First-principles data

According to r²SCAN+rVV10, the (11-20) surface of HNa3OTe (R3m, rhombohedral) has a surface energy γ of 0.34 J m⁻².

At the r2SCAN level, the (110) surface of zinc silicon nitride (P-42c, tetragonal) shows a surface energy γ of 2.16 J m⁻².

At the r²SCAN+rVV10 level, the (01-1) surface of Li4Mg3Zn9In4S20 (P1) (remark: may be polar) shows a surface energy γ of 0.80 J m⁻².

According to r²SCAN+rVV10, the (112) surface of Cs2IN3 (P4/mbm, tetragonal) has a surface energy γ of 0.23 J m⁻².

According to r2SCAN, the (10-11) surface of Al3(CN2)3N (R3) (remark: may be polar) has a surface energy γ of 0.72 J m⁻².

At the r2SCAN level, the (11-21) surface of PbPd5 (P6/mmm, hexagonal) (remark: perhaps lowered by a distortion) shows a surface energy γ of 0.87 J m⁻².

According to r²SCAN+rVV10, the (11-1) surface of Ag2GeIn2Se6 (Cc, monoclinic) has a surface energy γ of 0.42 J m⁻².

According to r2SCAN, the (11-20) surface of Bi13O24Y3 (R3, rhombohedral) (remark: perhaps lowered by a distortion) has a surface energy γ of 0.50 J m⁻².

At the r2SCAN level, the (10-11) surface of AsC3Zr4 (P63/mmc, hexagonal) shows a surface energy γ of 2.10 J m⁻².

According to r2SCAN, the (100) surface of MgO4Tl2 (Fd-3m, cubic) (remark: may be polar) has a surface energy γ of 1.13 J m⁻².

According to r2SCAN, the (11-23) surface of BaMo3N6 (P-62m) (remark: perhaps lowered by a distortion) has a surface energy γ of 0.42 J m⁻².

At the r2SCAN level, the (010) surface of La2Ni3 (Cmce) (no spin) shows a surface energy γ of 0.80 J m⁻².

At the r2SCAN level, the (111) surface of Ga3Ti (Pm-3m, cubic) shows a surface energy γ of 0.42 J m⁻².

At the r²SCAN+rVV10 level, the (110) surface of GaLaN (Cmcm, orthorhombic) (remark: perhaps lowered by a distortion) shows a surface energy γ of 1.17 J m⁻².

At the r2SCAN level, the (001) surface of MoO(SO4) (P4/n) shows a surface energy γ of 0.70 J m⁻².

According to r2SCAN, the (101) surface of K2UW2O10 (Pnma) (remark: perhaps lowered by a distortion) has a surface energy γ of 0.40 J m⁻².